Calculated properties

Q: What does r2SCAN+rVV10 give for Be3 Mg1 Te4 in P6₃mc, No. 186?
A: The net magnetic moment μ is 0.0 μB per atom.

Task: estimate the r2SCAN+rVV10 result for F3 K3 O3 Ta1 Tl1 in I4mm, No. 107.
Answer: net magnetic moment μ 0.0 μB per atom

Task: estimate the r2SCAN result for Al17 H3 P18 in R3m, No. 160.
Answer: net magnetic moment μ 0.0 μB per atom

Q: What does r2SCAN+rVV10 give for O4 Sn1 W1 in Pbcn, No. 60?
A: The net magnetic moment μ is 0.0 μB per atom.